Calculated properties

tetragonal (P42/nmc) ZrO2 with Ge on 3.12% of the cation sites and uncompensated vacancies on 1.56% of the O sites, stress-free, one quasi-random Zr31GeO63 cell by GGA-PBEsol (remark: the same calculation in r2SCAN+rVV10 missed its lab check) → relative energy (polar Pca2_1 phase = 0) 9.5 meV per formula unit
m-phase ZrO$_{2}$ (P21/c) containing calcium at 3.12% and molybdenum at 3.12% of all cations, fully relaxed, single Zr$_{30}$CaMoO$_{64}$ SQS by r²SCAN (remark: not checked against measurements) → relative energy (polar Pca2_1 phase = 0) -43.3 meV per formula unit
ZrO$_{2}$ in the monoclinic P21/c phase, Nb substituting on 3.12% of cation sites and N on 1.56% of anion sites, fully relaxed, single Zr$_{31}$NbO$_{63}$N SQS by r²SCAN (remark: not checked against measurements) → relative energy (polar Pca2_1 phase = 0) -52.9 meV per formula unit
t-Hf$_{0.5}$Zr$_{0.5}$O$_{2}$:Yb (P42/nmc) with 18.8% Yb on the cation sublattice and 4.69% charge-compensating V_O on the O sublattice, fully relaxed, single Hf$_{13}$Zr$_{13}$Yb$_{6}$O$_{61}$ SQS by HSE06 on r²SCAN+rVV10 geometries (remark: the same calculation in r2SCAN+rVV10 missed its lab check; the polar phase is strongly distorted; nearer to cubic than to tetragonal) → relative energy (polar Pca2_1 phase = 0) -43.5 meV per formula unit
Pbca HfO$_{2}$ doped with 6.25% Y on the cation sublattice, with 1.56% charge-compensating plus 1.56% uncompensated vacancies on the O sublattice, fully relaxed, single Hf$_{30}$Y$_{2}$O$_{62}$ SQS by GGA-PBEsol (remark: not checked against measurements) → relative energy (polar Pca2_1 phase = 0) -6.4 meV per formula unit
HfO$_{2}$ in the orthorhombic Pbcn structure with 3.12% Lu and 3.12% Nb substitution on the cation sublattice, fully relaxed, single Hf$_{30}$LuNbO$_{64}$ SQS by r²SCAN (remark: not checked against measurements) → relative energy (polar Pca2_1 phase = 0) 18.9 meV per formula unit
Hf$_{0.5}$Zr$_{0.5}$O$_{2}$:Ga,F (Pbcn, Ga cation fraction 6.25%, F anion fraction 3.12%), fully relaxed, single Hf$_{15}$Zr$_{15}$Ga$_{2}$O$_{62}$F$_{2}$ SQS by r²SCAN+rVV10 (remark: not checked against measurements) → relative energy (polar Pca2_1 phase = 0) 71.3 meV per formula unit
In-doped monoclinic HfO$_{2}$ (P21/c) with In on 6.25% of cation sites and charge-compensating vacancies on 1.56% of O sites, fully relaxed, single Hf$_{30}$In$_{2}$O$_{63}$ SQS by GGA-PBEsol (remark: not checked against measurements) → relative energy (polar Pca2_1 phase = 0) -57.0 meV per formula unit
Hf$_{0.5}$Zr$_{0.5}$O$_{2}$ in the orthorhombic Pbcn structure with 3.12% Ga and 3.12% Ta substitution on the cation sublattice, fully relaxed, single Hf$_{15}$Zr$_{15}$GaTaO$_{64}$ SQS by HSE06 on r²SCAN+rVV10 geometries (remark: not checked against measurements) → relative energy (polar Pca2_1 phase = 0) 2.4 meV per formula unit
tetragonal (P42/nmc) Hf0.5Zr0.5O2 with Ga on 3.12% of the cation sites, Sc on 3.12% of the cation sites and compensating vacancies on 1.56% of the O sites, stress-free, one quasi-random Hf15Zr15GaScO63 cell by HSE06 on r²SCAN+rVV10 geometries (remark: the same calculation in r2SCAN+rVV10 missed its lab check) → relative energy (polar Pca2_1 phase = 0) 24.3 meV per formula unit
antipolar orthorhombic (Pbca) ZrO2 with Ce on 9.38% of the cation sites, stress-free, one quasi-random Zr29Ce3O64 cell by r²SCAN+rVV10 (remark: not checked against measurements) → relative energy (polar Pca2_1 phase = 0) -8.1 meV per formula unit
monoclinic (P21/c) Hf0.5Zr0.5O2 with Ce on 3.12% of the cation sites, stress-free, one quasi-random Zr16Hf15CeO64 cell by DFT-LDA (remark: not checked against measurements) → relative energy (polar Pca2_1 phase = 0) -36.7 meV per formula unit
monoclinic (P21/c) HfO2 with Y on 12.5% of the cation sites and Nb on 12.5% of the cation sites, stress-free, one quasi-random Hf24Y4Nb4O64 cell by HSE06 on r²SCAN+rVV10 geometries (remark: not checked against measurements) → relative energy (polar Pca2_1 phase = 0) -46.9 meV per formula unit
antipolar orthorhombic (Pbca) HfO2 with Sr on 6.25% of the cation sites and compensating vacancies on 3.12% of the O sites, with the dopants filling adjacent cation planes in turn, normal to the polar phase's b axis, no external stress, supercell composition Hf$_{30}$Sr$_{2}$O$_{62}$ by GGA-PBEsol (remark: not checked against measurements) → relative energy (polar Pca2_1 phase = 0) -19.5 meV per formula unit
vacancy-containing HfO$_{2}$, antipolar o-phase (Pbca), 4.69% of O lattice sites unoccupied without compensation, no external stress, supercell composition Hf$_{32}$O$_{61}$ by r²SCAN (remark: not checked against measurements) → relative energy (polar Pca2_1 phase = 0) -16.4 meV per formula unit
P42/nmc HfO$_{2}$ containing 6.25 cation% Si and non-compensating O vacancies on 3.12% of the O sublattice, fully relaxed, single Hf$_{30}$Si$_{2}$O$_{62}$ SQS by DFT-LDA (remark: the same calculation in r2SCAN+rVV10 missed its lab check) → relative energy (polar Pca2_1 phase = 0) 11.4 meV per formula unit
orthorhombic antipolar Hf$_{0.5}$Zr$_{0.5}$O$_{2}$ (space group No. 61, Pbca) containing samarium on 12.5% of its cation sites and charge-balancing oxygen vacancies on 3.12% of its O sites, fully relaxed, single Hf$_{14}$Zr$_{14}$Sm$_{4}$O$_{62}$ SQS by HSE06 on r²SCAN+rVV10 geometries (remark: not checked against measurements; the polar phase is strongly distorted) → relative energy (polar Pca2_1 phase = 0) 0.5 meV per formula unit
monoclinic P21/c Hf$_{0.5}$Zr$_{0.5}$O$_{2}$ doped with 18.8% Ti on the cation sites, fully relaxed, single Hf$_{13}$Zr$_{13}$Ti$_{6}$O$_{64}$ SQS by DFT-LDA (remark: not checked against measurements) → relative energy (polar Pca2_1 phase = 0) -59.2 meV per formula unit
m-phase HfO$_{2}$ (P21/c) containing indium at 6.25% and tantalum at 6.25% of all cations, fully relaxed, single Hf$_{28}$In$_{2}$Ta$_{2}$O$_{64}$ SQS by HSE06 on r²SCAN+rVV10 geometries (remark: not checked against measurements) → relative energy (polar Pca2_1 phase = 0) -62.5 meV per formula unit
m-phase HfO$_{2}$ (P21/c) containing indium at 12.5% and niobium at 12.5% of all cations, fully relaxed, single Hf$_{24}$In$_{4}$Nb$_{4}$O$_{64}$ SQS by HSE06 on r²SCAN+rVV10 geometries (remark: not checked against measurements) → relative energy (polar Pca2_1 phase = 0) -54.4 meV per formula unit
Al-doped monoclinic HfO$_{2}$ (P21/c) with Al on 12.5% of cation sites and charge-compensating vacancies on 3.12% of O sites, fully relaxed, single Hf$_{28}$Al$_{4}$O$_{62}$ SQS by GGA-PBEsol (remark: not checked against measurements; a more distorted form of the stress-free polar phase is lower) → relative energy (polar Pca2_1 phase = 0) -64.2 meV per formula unit
orthorhombic antipolar Hf$_{0.5}$Zr$_{0.5}$O$_{2}$ (space group No. 61, Pbca) containing lanthanum on 12.5% of its cation sites and charge-balancing oxygen vacancies on 3.12% of its O sites, fully relaxed, single Hf$_{14}$Zr$_{14}$La$_{4}$O$_{62}$ SQS by r²SCAN+rVV10 (remark: not checked against measurements) → relative energy (polar Pca2_1 phase = 0) -1.9 meV per formula unit
Ce-doped t-HfO$_{2}$ (P42/nmc, 18.8% Ce on cation sites), fully relaxed, single Hf$_{26}$Ce$_{6}$O$_{64}$ SQS by GGA-PBEsol (remark: the same calculation in r2SCAN+rVV10 missed its lab check; the tetragonal cell is distorted, and is tetragonal only on average) → relative energy (polar Pca2_1 phase = 0) 13.2 meV per formula unit
P42/nmc HfO$_{2}$ containing 6.25 cation% Sn and non-compensating O vacancies on 3.12% of the O sublattice, fully relaxed, single Hf$_{30}$Sn$_{2}$O$_{62}$ SQS by DFT-LDA (remark: the same calculation in r2SCAN+rVV10 missed its lab check) → relative energy (polar Pca2_1 phase = 0) 40.1 meV per formula unit
antipolar orthorhombic (Pbca) HfO2 with Sn on 12.5% of the cation sites, stress-free, one quasi-random Hf28Sn4O64 cell by GGA-PBEsol (remark: not checked against measurements) → relative energy (polar Pca2_1 phase = 0) -13.8 meV per formula unit
orthorhombic antipolar Hf$_{0.5}$Zr$_{0.5}$O$_{2}$ (space group No. 61, Pbca) containing nickel on 6.25% of its cation sites and charge-balancing oxygen vacancies on 3.12% of its O sites, fully relaxed, single Hf$_{15}$Zr$_{15}$Ni$_{2}$O$_{62}$ SQS by DFT-LDA (remark: not checked against measurements) → relative energy (polar Pca2_1 phase = 0) -6.9 meV per formula unit
(Ca, W)-codoped t-Hf$_{0.5}$Zr$_{0.5}$O$_{2}$ (P42/nmc) with dopants on 6.25% and 6.25% of cation sites, respectively, fully relaxed, single Hf$_{14}$Zr$_{14}$Ca$_{2}$W$_{2}$O$_{64}$ SQS by DFT-LDA (remark: the same calculation in r2SCAN+rVV10 missed its lab check; the tetragonal cell is distorted, and is tetragonal only on average) → relative energy (polar Pca2_1 phase = 0) 6.5 meV per formula unit
ZrO$_{2}$ in the orthorhombic Pbcn structure with 12.5% Sc and 12.5% Nb substitution on the cation sublattice, fully relaxed, single Zr$_{24}$Sc$_{4}$Nb$_{4}$O$_{64}$ SQS by r²SCAN+rVV10 (remark: not checked against measurements) → relative energy (polar Pca2_1 phase = 0) 72.4 meV per formula unit
t-HfO$_{2}$:Mg (P42/nmc) with 3.12% Mg on the cation sublattice and 1.56% charge-compensating V_O on the O sublattice, fully relaxed, single Hf$_{31}$MgO$_{63}$ SQS by r²SCAN+rVV10 (remark: this method missed its lab check) → relative energy (polar Pca2_1 phase = 0) 60.8 meV per formula unit
antipolar orthorhombic (Pbca) HfO2 with Ba on 6.25% of the cation sites and compensating vacancies on 3.12% of the O sites, stress-free, one quasi-random Hf30Ba2O62 cell by HSE06 on r²SCAN+rVV10 geometries (remark: not checked against measurements) → relative energy (polar Pca2_1 phase = 0) -22.3 meV per formula unit
Hf$_{0.5}$Zr$_{0.5}$O$_{2}$:Gd,F (Pbcn, Gd cation fraction 3.12%, F anion fraction 1.56%), fully relaxed, single Zr$_{16}$Hf$_{15}$GdO$_{63}$F SQS by HSE06 on r²SCAN+rVV10 geometries (remark: not checked against measurements) → relative energy (polar Pca2_1 phase = 0) 28.0 meV per formula unit
antipolar orthorhombic (Pbca) Hf0.5Zr0.5O2 with Fe on 18.8% of the cation sites and compensating vacancies on 4.69% of the O sites, stress-free, one quasi-random Hf13Zr13Fe6O61 cell by DFT-LDA (remark: not checked against measurements) → relative energy (polar Pca2_1 phase = 0) -8.8 meV per formula unit